Simulation summary

ωB97X-D3(BJ) predicts that gaseous CCl4⁻ (doublet, much stretched, anion of: carbon tetrachloride) has a shortest C-Cl distance of 1.741 Å.